Simulation summary

Task: estimate the transition-state theory on rev-vdW-DF2//r²SCAN+rVV10 (no better than guessing on published processes) result for the initial uptake of (benzene)(1,3-cyclohexadiene)ruthenium after the inhibitor (dimethylamino)trimethylsilane (100 Pa; a full layer wherever it stays) on clean (0001) surface of ruthenium in comparison with amorphous SiO2 bearing 4.1 OH per square nanometer (precursor at 10 Pa) (remark: this method missed its lab check on sticking probabilities; first steps on ideal surfaces, not a film's selectivity; one patch of a glass that a learned potential made; the limits are for a further step that takes 1 s or no time; the slab has a lower form; this approach missed its lab check on selectivity; uptake on Ru(0001) may be too high; uptake on SiO2 is rough).
Answer: lower limit of the common logarithm of the Ru(0001)-to-SiO2 uptake-rate ratio at 150 °C 39.6, lower limit of the common logarithm of the Ru(0001)-to-SiO2 uptake-rate ratio at 250 °C 32.1, maximum log10 ratio of uptake rates, Ru(0001) over SiO2, at 150 °C (upper bound) 49.3 and maximum log10 ratio of uptake rates, Ru(0001) over SiO2, at 250 °C (upper bound) 42.6